First-principles data

* La-Ru compound La$_3$Ru [#62], osmium replacing ruthenium, 1/8 substitution: TASK mean density of states in a window of roughly ±0.4 eV centred on E$_F$ 0.924 states/eV per atom